3R-MoSSe (R3m) (-1% biaxial strain in the (0001) plane) was studied in DFT-PBE, where its m$_e$* equals 0.53 m_0.

An atomically thin sheet of I$_2$Sn (in the GeI$_2$ lattice) was studied in DFT-PBE, where its m$_e$* equals 0.26 m_0.

W4S3Se5 (Cm) (+1.5% biaxial strain in the (100) plane) was studied in GFN1-xTB (tight binding), where its m$_e$* equals 0.68 m_0.

Within DFT-PBEsol, GeO$_6$Zr$_2$ (Immm, #71) is found to have a m$_e$* of 0.51 m_0.